Calculated properties

PBEsol run on Rb4 Se4 Ti1 (P4̄3m, cubic), neutral native rubidium interstitial, simulation box of 36 atoms (remark: doubtful) finished: net μ_spin per cell = 0.003 μB, largest atomic spin magnetic moment = 0.001 μB
PBE run on Ge3Si3N8 (Pm), neutral Ge vacancy (site 3 of 3), 28-atom cell finished: net μ_spin per cell = 4 μB
PBE+D3(BJ) run on aluminium antimonide, neutral aluminum vacancy defect, simulation box of 32 atoms (remark: doubtful: the moment doesn't fit the electron count, so bands are partly filled on this k-mesh) finished: net μ_spin per cell = 1.864 μB, largest atomic spin magnetic moment = 0.248 μB
rev-vdW-DF2 run on Al5 N6 Sc1 (R3, rhombohedral), neutral aluminum vacancy defect (site 2 of 3), simulation box of 24 atoms finished: net μ_spin per cell = 3.001 μB, largest atomic spin magnetic moment = 0.509 μB
PBEsol run on Mg8 N1 O7 (Fmmm, orthorhombic), short dopant–dopant distance finished: net μ_spin per cell = 2 μB, largest atomic spin magnetic moment = 0.516 μB, defect–defect interaction energy (negative if attractive) = -0.542 eV
PBE+D3(BJ) run on Li4NF (I41/a), neutral N vacancy, 24-atom cell finished: net μ_spin per cell = 0.958 μB, largest atomic spin magnetic moment = 0.021 μB
PBEsol run on LiGaSSe (Pmn21), As substituting for Se, 25% As (remark: doubtful: the moment doesn't fit the electron count, so bands are partly filled on this k-mesh) finished: net μ_spin per cell = 0.500 μB, largest atomic spin magnetic moment = 0.131 μB
PBE+D3(BJ) run on aurous bromide (Fddd, orthorhombic), tellurium substituting for bromine, doped at 1 in 16, biaxially strained by +2% in the (110) plane finished: net μ_spin per cell = 1 μB, largest atomic spin magnetic moment = 0.806 μB
PBEsol run on ordered Sn₀.₅Si₀.₅O₂ (P4̄2₁m, tetragonal), niobium substituting for tin, 1/4 substitution finished: net μ_spin per cell = 1 μB, largest atomic spin magnetic moment = 0.738 μB
PBEsol run on magnesium cobalt sulfide (Fd3̄m, cubic), phosphorus substituting for sulfur, 1/16 substitution (remark: doubtful: the moment doesn't fit the electron count, so bands are partly filled on this k-mesh) finished: net μ_spin per cell = 0.548 μB, largest atomic spin magnetic moment = 0.097 μB
r2SCAN+rVV10 run on lonsdaleite (carbon), neutral vacancy, simulation box of 72 atoms (remark: doubtful) finished: net μ_spin per cell = 2 μB
LAK run on iron trichloride, hafnium substituting for iron in a sheet, 1/8 substitution (remark: doubtful: the moment doesn't fit the electron count, so bands are partly filled on this k-mesh) finished: net μ_spin per cell = 4.918 μB, largest atomic spin magnetic moment = 4.034 μB
PBE run on ZrO2 (Ccce), N substituting for O, under -3.6% of biaxial strain in the (110) plane, 1 in 16 finished: net μ_spin per cell = 1 μB
HSE06 run on ordered MoS₁.₅Se₀.₅ (P3m1, trigonal), bismuth substituting for selenium, 1/4 substitution (remark: doubtful) finished: net μ_spin per cell = 0.003 μB, largest atomic spin magnetic moment = 0.002 μB
revPBE run on muriate of potash, selenium substituting for chlorine, 1/16 substitution finished: net μ_spin per cell = 1 μB, largest atomic spin magnetic moment = 0.946 μB
PBE run on ordered Ge₀.₂₅Si₀.₇₅O₂ (P2/m, monoclinic), neutral silicon vacancy defect (site 2 of 2), simulation box of 48 atoms (remark: doubtful: the moment doesn't fit the electron count, so bands are partly filled on this k-mesh) finished: net μ_spin per cell = 3.02 μB, largest atomic spin magnetic moment = 0.316 μB
LDA run on ditantalum pentoxide (Cmmm, orthorhombic), nitrogen substituting for oxygen (site 1 of 3), x_N = 10% finished: net μ_spin per cell = 1 μB, largest atomic spin magnetic moment = 0.658 μB
PBEsol run on ordered In₀.₅Al₀.₅As₀.₇₅Sb₀.₂₅ (R3m, rhombohedral), neutral antimony vacancy defect, simulation box of 32 atoms (remark: doubtful) finished: net μ_spin per cell = 0.498 μB, largest atomic spin magnetic moment = 0.031 μB
LDA run on cotunnite-type SnCl2 (Pnma), Al substituting for Sn, 12.5% Al finished: net μ_spin per cell = 0.995 μB, largest atomic spin magnetic moment = 0.141 μB
LDA run on perovskite caesium cadmium fluoride, silver substituting for cadmium, 1/7 substitution finished: net μ_spin per cell = 1 μB, largest atomic spin magnetic moment = 0.498 μB
PBE run on Bi1 Fe2 O6 Sc1 (R3, rhombohedral), aluminum substituting for iron (3-fold site), 1/8 substitution finished: net μ_spin per cell = 5 μB, largest atomic spin magnetic moment = 3.779 μB
PBE+D3(BJ) run on WMo2S6 (Cm), neutral Mo vacancy (site 1 of 2), 27-atom cell finished: net μ_spin per cell = 0.068 μB, largest atomic spin magnetic moment = 0.011 μB
PBEsol+D3 run on La1 N3 O6 (R3m, rhombohedral), carbon substituting for nitrogen, x_C = 16.7% finished: net μ_spin per cell = 1 μB, largest atomic spin magnetic moment = 0.585 μB
PBE run on ordered Na₀.₅Li₀.₅Ba₀.₇₅Sr₀.₂₅H₃ (P4̄m2, tetragonal), mercury substituting for lithium, 1/4 substitution (remark: doubtful) finished: net μ_spin per cell = 0.268 μB, largest atomic spin magnetic moment = 0.014 μB